DFT results

crystal	case	theory	remark	quadrupole coupling C_Q of ¹⁷O [MHz]
InGaZnO4 in the amorphous phase	O atom (bonded to 1 In and 2 Ga; 3.77 Å from the defect) at an O vacancy (charge +2; the missing O was bonded to 3 In and 1 Ga; nearest metals In at 2.1 Å, Ga at 2.3 Å, In at 2.5 Å, In at 3.0 Å and Ga at 3.3 Å)	LAK on r²SCAN geometries	such values missed their lab check; a learned potential made the glass; includes a lasting rearrangement of the glass	4.82